DFT results

free-standing (11-20)-cut membrane of corundum-structured Ga2O3 (R-3c) comprising 3 cationic layers, indexed on a 5.0 × 5.0 × 13.4 Å cell, bare / r2SCAN+rVV10 (remark: not checked against measurements; it may have no barrier to the lower form; only metastable; the k-mesh can miss a band edge) / two-surface average ionization energy (IE) 7.41 eV / electron affinity averaged over both surfaces 5.29 eV / calculated band gap (counting any surface states) 2.12 eV
TiSi2(001) (Strukturbericht C54, clean surface), Cl atom (bonded to Zr, and to Ti of the surface; Cl-Zr 2.51 Å, Cl-surface Ti 2.45 Å; one of 2 alike) of intact adsorbed ZrCl4, coverage 0.64 per nm² / PBEsol ΔSCF on r2SCAN+rVV10 geometries (remark: not checked against measurements; the thin slab distorts; the surface is metastable, as it has a lower form; partly dissociated, with a bond stretched by over 18%) / Cl 2p3/2 BE shift (after adding the work function of the surface without adsorbates, reference: Cl attached to Zr in ZrCl4 vapor) -2.94 eV
combined attack of HF and H3O⁺ on a Si(CH3)(OH)2-NHSiH3 cluster representing SiCN with Si–N bond rupture in aqueous medium, 3 further explicit waters, etchant at 1 mol/L, its parts already together, associative path / ωB97M-V/SMD//B3LYP-D4 (remark: this method missed its lab check; the change with temperature is unreliable; ωB97M-V's Si-N barriers are far below those from measured etch rates) / maximum Gibbs energy rise from the reactants or any minimum to a later transition state at 80 °C 31.7 kJ/mol / lg(k/s⁻¹) per bond from Eyring theory at 80 °C and c(preassociated etchant) = 1 mol/L 8.2
thermal NiSi ALD on the Ni/Si termination of NiSi(111) with an added H2 pulse after each Ni(iPr-dad)2/Si2Cl6 sequence, doses: 10 Pa for 2 s then 100 Pa for 10 s then 100 Pa for 10 s, with 5 s purges, iPr-dad: 1,4-diisopropyl-1,4-diazabutadiene / a mean-field microkinetic model on r2SCAN+rVV10//rev-vdW-DF2 (worse than guessing on published processes) (remark: this model missed its lab check; growth from the precursor alone may be false; the model has no sink for the precursor's carbon, so any that stays limits growth; no growth of NiSi, with solid Si3N4 favoured; that may be false, as this functional puts deposition too far uphill) / net Ni growth per cycle at 100 °C 0.00 atoms/nm² / net Si growth per cycle at 100 °C 0.00 atoms/nm² / net Ni growth per cycle at 200 °C 0.00 atoms/nm² / net Si growth per cycle at 200 °C 0.00 atoms/nm²
gaseous P(SiH3), name: (silyl)phosphorus / binary-encounter-Bethe (BEB) theory on Hartree-Fock orbitals with an ωB97M-V threshold (remark: not checked against measurements) / total electron-impact ionization cross section at 70 eV 8.42 Å² / total electron-impact ionization cross section at 100 eV 7.70 Å² / total electron-impact ionization cross section at 200 eV 5.57 Å² / total electron-impact ionization cross section at 500 eV 3.04 Å² / total electron-impact ionization cross section at 1000 eV 1.79 Å²
gas-phase reaction HfI4 + SiH3OSiOSiH3 → Hf(SiI(OSiH3)2)I3, second reactant: a molecular model of a twofold Si, which is a silylene; surface modeled: silica / r2SCAN-D4//ωB97X-D3(BJ) (remark: not checked against measurements; the new group bends back onto the metal, which a surface may not allow; the bond is only partly broken in the product) / ΔrH(298 K) -66.9 kJ/mol
gas-phase dissociation HfH(iPr)3⁺ (rearranged) → HfH(iPr)2⁺ (rearranged) + iPr / ωB97M-V//ωB97X-D3(BJ) (remark: not checked against measurements) / 0 K dissociation energy 1.18 eV
CN-covered Co(0001), 0.85 nm² cell / optB88-vdW//rev-vdW-DF2 (remark: not checked against measurements; the surface itself rearranges) / mean formation energy per adsorbate at 5.9 per nm², referenced to CH4(g), NH3(g) and H2(g) 2.04 eV / mean formation energy per adsorbate at 7.1 per nm², referenced to CH4(g), NH3(g) and H2(g) 2.17 eV
zinc-blende GeSi [F-43m], interstitial Cu, ordered model, charge +1, no free-carrier scattering / r2SCAN + T-matrix and Boltzmann transport (remark: this method missed its lab check on dopants that give free carriers; the real, disordered material conducts heat much less well; rough, as an atom is too loosely held to be harmonic) / lattice thermal conductivity (LTC) with 1 × 10^17 defects/cm^3 at T = 300 K 125 W/m·K / lattice thermal conductivity at 300 K for a defect concentration of 1 × 10¹⁸ cm⁻³ 115 W/m·K / kL (300 K, defect conc. 1e19 cm⁻³) 89.2 W/m·K / κph (T = 300 K, N_def = 1 × 10²⁰ cm⁻³) 48.3 W/m·K / lattice thermal conductivity at 300 K for a defect concentration of 1 × 10²¹ cm⁻³ 18.8 W/m·K
OH- and NH-terminated β-Si3N4(0001) (6.0 OH/nm², 6.0 NH/nm²), reaction O-H* + Ru(EtCp)2 → O-Ru(EtCp)* + EtCpH (Ru(EtCp)2 = bis(ethylcyclopentadienyl)ruthenium), 1.50 nm² cell, gas at 10 Pa / transition-state theory on ωB97M-V//r2SCAN+rVV10 (remark: not checked against measurements; the slab has a lower form) / Ea,des of the gaseous product at 250 °C (Arrhenius) 1.15 eV / log10(k_des/s⁻¹) of the gaseous product at 250 °C 8.5
amorphous Al2O3 with 7.2 OH per nm², S atom (in a molecule with no bond to the surface; bonded to 3 F) of intact adsorbed SF4, coverage 0.90 per nm² / r2SCAN+rVV10 (remark: one small patch, and a learned potential made the glass; the surface is metastable, as it has a lower form; partly dissociated, with a bond stretched by over 18%; at best metastable, as a reacted form is lower) / shortest S-F bond distance 1.55 Å / max. S-F bond distance 1.57 Å / height h above the top non-H atom of the adsorbate-free slab 0.4 Å
GaN [P63mc], Na on Ga's site at the threading screw (c-type) dislocation, Burgers vector [0001], line along [0001], lowest core structure found, one defect per 10.4 Å of line / DFT (r2SCAN) / dNN(Na) at the dislocation core, q = +1 2.12 Å / q_Löwdin(Na) at the dislocation core, defect charge q = +1 0.84 e / Hirshfeld magnetic moment of Na at the dislocation core in charge state +1 0.01 μB / lowest-energy site to core center distance (q = +1) 1.8 Å / percentage excess in Voronoi volume, in the pristine core, at its preferred site in charge state +1 7.6 %
slab model of the orthorhombic Pca21 ZrO2 (111) surface (free-standing, 4 cation layers), polar axis c, bare / one-shot HSE06 on r2SCAN+rVV10 orbitals and geometries (remark: not checked against measurements; the k-mesh can miss a band edge) / ionization potential E_vac − E_VBM at the positively polarized surface 6.85 eV / E_vac − E_VBM at the negative polar surface 7.91 eV / EA (positive polar face) 2.38 eV / electron affinity E_vac − EC on the side with negative bound polarization charge 3.45 eV / calculated band gap (counting any surface states) 4.47 eV
amorphous SiO2 bearing 4.1 fluorine atoms per square nanometer, reaction aniline → NHPh* + H* (by N-H scission, opening one of the surface's Si-O bonds), 1.45 nm² cell, gas at 10 Pa / transition-state theory on HSE06-D3(BJ)//r2SCAN+rVV10 (remark: r2SCAN+rVV10 missed its lab check on sticking probabilities; one patch of a glass that a learned potential made; the product can fall back, so it assumes a further step that takes 1 s; the slab has a lower form; with estimated vibrations) / log10 of the net turnover frequency in s⁻¹ at 150 °C, neglecting competing reactions -9.7 / log10 of the net turnover frequency in s⁻¹ at 250 °C, neglecting competing reactions -10.5 / log10 of the net turnover frequency in s⁻¹ at 350 °C, neglecting competing reactions -11.1 / log10 of the net turnover frequency in s⁻¹ at 450 °C, neglecting competing reactions -11.5
hafnium adatom on a free-standing trigonal-prismatic (2H) WSe2 monolayer / r2SCAN+rVV10 (remark: such values missed their lab check) / double donor level (2+/+) above Ev -0.61 eV / double donor level (2+/+) below Ec 2.32 eV / ε(+2/+1) − E_vac -5.96 eV
clean W(110), etch step NF3(g) → F (on 1 W) + NF2 (on 1 W) (NF3 breaking its N-F bond), 1.13 nm² cell / rev-vdW-DF2//r2SCAN+rVV10 (remark: not checked against measurements) / E_ads before reaction (negative = bound) -0.38 eV / energy of reaction, separated reactants to product -3.92 eV
shorted metal-insulator-metal capacitor with NiAl(110) electrodes and a wurtzite GaN(0001) dielectric, 8 cation planes thick, CsCl-type NiAl strained to fit the film, abrupt single-domain model, at the interface that the polarization points away from / r2SCAN+rVV10 (remark: not checked against measurements) / distance between the film's outermost cation plane and the first electrode plane 2.64 Å / first-layer buckling of the electrode 0.39 Å / net Bader charge on the half of the electrode adjacent to the interface 6.25 e/nm² / mean Bader charge q_Bader of the film's outermost N -1.70 e / furthest extent of the film's nitrogen beyond its last cation layer towards the electrode 0.73 Å
ZrO2:Be (Pca2₁, 3.12% cation-site substitution, 1.56% of O sites vacant for charge balance), stress-free, one quasi-random Zr31BeO63 cell, uniform polarization reversal with oxygen crossing the cation planes, through Pbcm / DFT (LDA) (remark: not checked against measurements) / transition-state energy for polarization switching, relative to the initial polar state 129.9 meV per formula unit / energy difference between the reversed and initial states at fixed dopant positions 10.4 meV per formula unit / half the switched polarization along c 70.8 μC cm⁻²
an isolated pair of neutral Be and Hf atoms, lowest electronic state found, relative to the separate atoms / scalar-relativistic MP2 (remark: not checked against measurements) / two-body interaction energy at 0.45 Å separation 630.4 eV / two-body interaction energy at 0.5 Å separation 458.6 eV / two-body interaction energy at 0.6 Å separation 258.1 eV
c-Si, fluorine–carbon complex (F_i–C_i), charge 0, spin 1/2, about Cs symmetry, nucleus: F with 1 Si at 1.66 Å, part of the defect, 2.7 Å from the atom with the most spin / hybrid DFT (HSE06) (remark: sensitive to the k-mesh) / integrated spin magnetization in the atom's Voronoi volume -0.001 electrons / p contribution to the site's PAW-sphere spin magnetisation -0.001 electrons
reaction Ru(CH3C(CH)CHC(CH2)CH3)(EtCp)* → Ru(EtCp)* + CH3C(CH)CHC(CH2)CH3* on Ru(0001) / rev-vdW-DF2 (remark: this method missed its lab check; the barrier may be far too high, as the path may not begin at the reactant's lowest pose) / barrier height from the adsorbed reactant to the transition state 0.37 eV
Hf(NMe2)4 adsorbed on hydroxylated monoclinic HfO2(-111), with 2.3 terminal OH and 2.3 bridging OH per nm², coverage 0.76 per nm², intact / RPA+rSE@PBEsol//r2SCAN+rVV10 (remark: not checked against measurements; at best metastable, as a reacted form is lower in r2SCAN+rVV10) / E_slab+ads − E_slab − E_ads,free -3.32 eV
a-InGaZnO (In:Ga:Zn = 2:1:3), Zn atom (bonded to 5 O; 2.52 Å from the defect) at interstitial H (charge -1; as a hydroxyl; nearest metals Zn at 2.5 Å, Zn at 2.5 Å, Zn at 2.6 Å, In at 2.7 Å and In at 2.7 Å) / HSE06 on r2SCAN geometries (remark: such values missed their lab check; a learned potential made the glass; metals trap two of the electrons, and in HSE06 such forms are almost never as stable as charge +1; includes a lasting rearrangement of the glass) / QCC C_Q for Zn-67 14.1 MHz
bare TiN (100) substrate, O atom (in C8H10O2Ru; bonded to C, and to Ti of the surface; O-C 1.20 Å, O-surface Ti 2.22 Å) of the adsorbed product of the step Ru(dmbd)(CO)3 → Ru(dmbd)(CO)2* + CO* (dmbd = 2,3-dimethylbutadiene), coverage 0.86 per nm² / RPBE ΔSCF on r2SCAN+rVV10 geometries (remark: not checked against measurements; the product may have lower forms) / O 1s core-level shift relative to O bonded to C in gas-phase Ru(dmbd)(CO)3, with the work function of the adsorbate-free surface added -4.12 eV
NbS [P-6m2] / DFT (r2SCAN) (remark: not checked against measurements) / Nb p-state weight in the summed PDOS at EF 1 % / Nb d-state weight in the summed PDOS at EF 87 % / percentage S s character of the projected density of states at the Fermi level 1 % / S p-state weight in the summed PDOS at EF 7 % / S d-state weight in the summed PDOS at EF 4 %
a free-standing (011) film of 8 cation layers cut from polar orthorhombic (Pca21) Hf0.5Zr0.5O2, polar axis c, Hf and Zr in alternate planes, at +1.5% biaxial strain, bare, faces named by its polarization as cut / r2SCAN+rVV10 (remark: not checked against measurements; the film left that phase as it relaxed, and what it became depends on the search) / excess stress per surface in the direction of the 5.33 Å cell edge (positive values tensile) -5.29 N/m / excess stress per surface transverse to the 5.33 Å cell edge (positive values tensile) 8.53 N/m / absolute in-plane excess shear stress per surface parallel to the 5.33 Å cell edge 0.11 N/m
a shorted capacitor of tetragonal (P4mm) BaTiO3 (001) between Rh-ended RhAl(001) electrodes, 17 cation planes thick, ending in TiO2, CsCl-type RhAl strained to fit the film, abrupt single-domain model, planes counted from the interface that the polarization points away from / r2SCAN+rVV10 (remark: not checked against measurements; the electrode is strained by up to 5.7%) / N(EF) in cation plane 7 0.0040 per eV per cation / N(EF) in cation plane 8 0.00014 per eV per cation / N(EF) in cation plane 9 0.017 per eV per cation / N(EF) in cation plane 10 0.00048 per eV per cation / N(EF) in cation plane 11 0.057 per eV per cation / N(EF) in cation plane 12 0.0014 per eV per cation
Zr2Al2O7 (amorphous), reaction Al-O + H2O → Al-OH + H-O of one molecule with one Al-O bond, at one 1.81 Å bond picked as typical, with the attacked Al bonded to 5 O, and the leaving O to 1 Al and 2 Zr at angles of 112° and 133° to the bond / r2SCAN+rVV10 (remark: a learned potential made the glass; the attacked bond doesn't fully break; a higher saddle may lie on the way) / calculated band gap Eg at Γ for the transition structure 3.92 eV
dissociative electron attachment to gas-phase SbO2Cl yielding Cl⁻ and SbO2 / PBE0-D3(BJ)//ωB97X-D3(BJ) (remark: not checked against measurements) / 0 K thermochemical threshold energy -1.03 eV
Pt monomer at a close-packed step on Cu(100) / transition-state theory on r2SCAN+rVV10 (remark: this method missed its lab check on barriers; the prefactor is assumed, and may be tenfold off) / per-path rate constant for interlayer exchange down the step at 25 °C 400 s⁻¹ / per-path rate constant for interlayer exchange down the step at 100 °C 37000 s⁻¹ / per-path rate constant for interlayer exchange down the step at 250 °C 6.6e+06 s⁻¹ / per-path rate constant for interlayer exchange down the step at 400 °C 1.2e+08 s⁻¹
zinc-blende InP [F-43m], Sc on In's site, neutral, 1e20 defects/cm³ / PBEsol (partly with r2SCAN force constants) + T-matrix and Boltzmann transport (remark: the same calculation in r2SCAN missed its lab check) / lattice thermal conductivity suppression (1 − κL/κL,0) at 300 K 58 % / added lattice thermal resistivity Δ(1/κL) at 300 K 27 m K/kW
zinc-blende CSi, palladium interstitial (Pd_i) / hybrid DFT (HSE06) (remark: a lower state may be missing; this method missed its lab check on levels) / no-phonon line energy for electron trapping by the defect in charge state +1 1.34 eV / structural relaxation energy after a defect of charge +1 captures an electron 0.60 eV / average phonon energy for electron capture in charge state +1 56 meV / classical activation energy for non-radiative electron capture by a centre of charge +1 0.23 eV / photoluminescence peak energy for radiative recombination of a conduction-band electron with the defect in charge state +1 0.75 eV / emission FWHM at 300 K for electron capture in charge state +1 0.48 eV